Cr3AlB2 in Pmmn
functional: r²SCAN
net magnetic moment μ: 0.00 μB/atom

monoclinic MnMoCl$_{6}$ in C2
functional: r²SCAN
remark: the magnetic order is undecided
net magnetic moment μ: 0.88 μB/atom

orthorhombic Y$_{2}$Th$_{4}$Ni$_{2}$Zn in Immm
functional: r2SCAN+rVV10
remark: the magnetic order is undecided
net magnetic moment μ: 0.17 μB/atom

Ti3Fe3C in Fd-3m
functional: r²SCAN
net magnetic moment μ: 0.65 μB/atom

tetragonal LiNbMoO$_{6}$ in P$\bar{4}$
functional: r²SCAN
net magnetic moment μ: 0.00 μB/atom

trigonal Ba$_{4}$Bi$_{2}$O$_{9}$ in P321
functional: PBE
net magnetic moment μ: 0.00 μB/atom

tetragonal Li$_{2}$SrSb$_{2}$ in I4/mmm
functional: PBE
net magnetic moment μ: 0.00 μB/atom

tetragonal ordered BaGa$_{0.5}$Al$_{1.5}$Si$_{2}$ in P$\bar{4}$m2
functional: r²SCAN
net magnetic moment μ: 0.00 μB/atom

rhombohedral Cu$_{3}$ZnAsO$_{8}$ in R$\bar{3}$m
functional: r²SCAN
net magnetic moment μ: 0.00 μB/atom

rhombohedral MnZrO$_{3}$ in R3c
functional: r2SCAN+U
net magnetic moment μ: 0.00 μB/atom

orthorhombic KPbNbTcO$_{6}$ in Ima2
functional: r2SCAN+rVV10
remark: the magnetic order is undecided
net magnetic moment μ: 0.00 μB/atom

Na₃HoCl₆ in P2₁/c
functional: r2SCAN+rVV10
remark: 4f moments left out
net magnetic moment μ: 0.00 μB/atom

tetragonal AgBi$_{2}$O$_{2}$I$_{3}$ in I4/mmm
functional: r2SCAN+rVV10
net magnetic moment μ: 0.00 μB/atom

tetragonal MgRuSn$_{4}$ in I4/mcm
functional: PBE
net magnetic moment μ: 0.00 μB/atom

orthorhombic Ba$_{2}$ZnF$_{6}$ in Cmce
functional: HSE06
net magnetic moment μ: 0.00 μB/atom

tetragonal YAgTe$_{2}$ in P$\bar{4}$2$_{1}$m
functional: r2SCAN+rVV10
net magnetic moment μ: 0.00 μB/atom

rhombohedral Nb$_{2}$Ni$_{6}$Be$_{9}$Ga$_{2}$ in R$\bar{3}$m
functional: r²SCAN
net magnetic moment μ: 0.02 μB/atom

orthorhombic MgBe$_{2}$Cl$_{6}$ in Fdd2
functional: PBE
net magnetic moment μ: 0.00 μB/atom

triclinic CuMgMn$_{3}$Ti$_{3}$O$_{12}$ in P1
functional: r²SCAN
remark: the magnetic order is undecided
net magnetic moment μ: 0.10 μB/atom

tetragonal ordered Mg$_{0.5}$Zn$_{0.5}$F$_{2}$ in I4$_{1}$/a
functional: r2SCAN+rVV10
net magnetic moment μ: 0.00 μB/atom

monoclinic K$_{3}$AgAu$_{2}$Bi$_{2}$ in Pm
functional: r2SCAN+rVV10
net magnetic moment μ: 0.00 μB/atom

cubic gadolinium oxyhydride in F$\bar{4}$3m
functional: PBE
net magnetic moment μ: 0.00 μB/atom

tetragonal Rb$_{2}$MgSbI in P4/nmm
functional: optB86b-vdW
net magnetic moment μ: 0.00 μB/atom

Cr2O3 in Pccn
functional: r2SCAN+U
net magnetic moment μ: 0.00 μB/atom

orthorhombic NbRh in Pmma
functional: r²SCAN
net magnetic moment μ: 0.00 μB/atom

rhombohedral Hf$_{4}$Os$_{5}$Sn in R$\bar{3}$m
functional: r²SCAN
net magnetic moment μ: 0.00 μB/atom

quartz (silica) in P3$_{2}$21
functional: LDA
net magnetic moment μ: 0.00 μB/atom

hexagonal K$_{9}$Pb in P$\bar{6}$m2
functional: r²SCAN
net magnetic moment μ: 0.04 μB/atom

Cs2AuO in Pnnm
functional: r²SCAN
net magnetic moment μ: 0.00 μB/atom

cubic RbAgTa$_{2}$O$_{6}$ in Fm$\bar{3}$m
functional: r²SCAN
net magnetic moment μ: 0.00 μB/atom

hexagonal LaCuAs in P6$_{3}$/mmc
functional: r²SCAN
net magnetic moment μ: 0.00 μB/atom

imiterite Ag$_{2}$HgS$_{2}$
functional: r2SCAN+D4
net magnetic moment μ: 0.00 μB/atom